First-principles data

Ga7Pd5Ca (Imm2) / r²SCAN / unscreened free-carrier plasma energy ħω_p 3.66 eV / smallest principal value of unscreened ħω_p 3.00 eV / energy of the lowest plasmon mode 14.31 eV / −ε1/ε2 at 633 nm 0.49 / absorptance averaged over the solar spectrum in the opaque limit 35 % / light transmittance τv of a 10 nm layer 27 %